{"compound": "aqueous cleavage of the Si-F bond of Si(OSiH3)3-F (a cluster model of fluorinated SiO2) by OH⁻", "system": "3 additional explicit H₂O, etchant at 1 mol L⁻¹, associative reaction path", "method": "r²SCAN-D4/SMD//B3LYP-D4", "remark": "this method missed its lab check; rough, as its top isn't a saddle", "per-bond log10 TST rate (rate in s⁻¹) for 1 M etchant at T = 25 °C": 6.1}
{"compound": "aqueous Si-O scission with HF as the etching species (Si(OH)3-OSi(OH)3 cluster for SiO2)", "system": "1 further explicit water, etchant at 1 mol/L, associative path", "method": "LC-ωPBE-D3(BJ)/SMD//B3LYP-D4", "remark": "this method missed its lab check; the change with temperature is unreliable", "per-bond log10 TST rate (rate in s⁻¹) for 1 M etchant at T = 80 °C": 1.0}
{"compound": "Si-O bond breaking by H3PO4 in the water-solvated Si(CH3)(OH)2-OSiH3 cluster model of a low-permittivity organosilicate", "system": "6 additional explicit H₂O, etchant at 1 mol L⁻¹, associative reaction path", "method": "PBE0-D3(BJ)/SMD//B3LYP-D4", "remark": "this method missed its lab check; the change with temperature is unreliable", "per-bond log10 TST rate (rate in s⁻¹) for 1 M etchant at T = 80 °C": 0.7, "per-bond log10 TST rate (rate in s⁻¹) for 1 M etchant at T = 160 °C": 1.1}
{"compound": "Sc-N bond breaking by F⁻(aq) in ScN modeled as a Sc(OH)F(H2O)-NHSc(OH)2(H2O) cluster", "system": "with 3 extra explicit water molecules and 1 M etchant, route where the new group first attaches to the metal", "method": "LC-ωPBE-D3(BJ)/SMD//B3LYP-D4", "remark": "this method missed its lab check; the change with temperature is unreliable; the metal has fewer neighbors than in many solids, so may react far more easily than its film; the metal may hold too few waters; ωB97M-V's barriers on metals are below measured ones; forms with a further bridge, which can be much lower, were left out", "per-bond log10 TST rate (rate in s⁻¹) for 1 M etchant at T = 80 °C": 5.7}